* amorphous InGaZnO4, O atom (bonded to 1 In and 3 Ga at 1.89 to 2.36 Å), defect-free, quenched sample 6: r²SCAN (remark: such values missed their lab check; a learned potential made the glass) ¹⁷O C_Q -3.25 MHz, electric field gradient asymmetry parameter 0.69